First-principles data

| Crystal | Space group | Case | Method | Result |
|---|---|---|---|---|
| (10-10)-oriented Si2CGe surface | P6_3mc | 8.8 Å film | GGA-PBEsol | D(E) averaged from about 0.2 eV below to about 0.2 eV above EF 0.365 states/eV per atom |
| MnAu2 | I4/mmm | neutral Au vacancy, 27-atom cell, Mn-rich | MACE-MPA-0 (machine-learned potential) | energy of formation 0.84 eV |